Simulation summary

1. tetragonal (P42/nmc) Hf0.5Zr0.5O2 with La on 12.5% of the cation sites and compensating vacancies on 3.12% of the O sites, stress-free, one quasi-random Hf14Zr14La4O62 cell: r2SCAN+rVV10 (remark: the tetragonal cell is distorted, and is tetragonal only on average) average QTAIM atomic charge of La 2.15 e, average QTAIM atomic charge of Hf 2.73 e, average QTAIM atomic charge of Zr 2.69 e, average QTAIM atomic charge of O -1.36 e
2. clean α-Al2O3(0001), Hf atom (in Cl3Hf; bonded to 3 Cl, and to 3 O of the surface) of the adsorbed product of the step HfCl4 → HfCl3* + Cl*, coverage 0.73 per nm²: r2SCAN ΔSCF on r2SCAN+rVV10 geometries (remark: not checked against measurements; the product may have lower forms; less sure for a transition metal in a compound) ΔBE(Hf 4f7/2) vs. gas-phase HfCl4 (reference Hf bonded to 4 Cl) -1.85 eV, Hf 4f7/2 XPS shift due to initial-state effects, relative to Hf with 4 bonded Cl neighbors in HfCl4 vapor -0.82 eV, final-state term of ΔBE(Hf 4f7/2) vs. gas-phase HfCl4 (reference Hf bonded to 4 Cl) -1.03 eV
3. uncovered Mo(110) surface, reaction N2H4 → NH2* + NH2* (dissociative adsorption), 1.12 nm² cell: RPBE//r2SCAN+rVV10 (remark: r2SCAN+rVV10 missed its lab check on barriers) Ea from the adsorbed state 0.28 eV, relative energy of the transition state (zero = separated reactants) -0.64 eV, reverse barrier height Eb,rev 2.79 eV
4. wurtzite AlN co-doped with Zn (8.33% of cation sites) and Si (8.33% of cation sites), (0001) film at -3% biaxial strain, one quasi-random Al40Zn4Si4N48 cell, single domain: r2SCAN (remark: not checked against measurements) e33 0.87 C m⁻², e31 -0.75 C m⁻², e15 -0.51 C m⁻², effective thin-film piezoelectric coefficient e31,f -0.96 C m⁻²